Calculated properties

r2SCAN with independent particles and G0W0's gap, at 589 nm predicts that Ba3SiO5 (I4/mcm) (gap: G0W0, wavelength: 589, thickness: 500) has a sub-direct-gap refractive index n(589 nm) of 1.83 and a double refraction at 589 nm (if that is longer than the direct-gap wavelength) of 0.009.